DFT results

| Compound | Symmetry | Theory | Lowest optical phonon frequency at Γ (imaginary shown as negative) [1/cm] |
|---|---|---|---|
| Pd2AgSn8 | C2/m | PET-OMAD-S (machine-learned potential) | 17.72 |